crystal; symmetry; theory; me* [mₑ]
tetragonal SrUP2S8; P42/mbc; r2SCAN+rVV10; 25.00
triclinic C22H30MgO10; P-1; r2SCAN+rVV10; 6.40
ThCl4; I41/a; r2SCAN+rVV10; 17.00
orthorhombic CaSc2Se4; Cmcm; DFT (r2SCAN); 0.64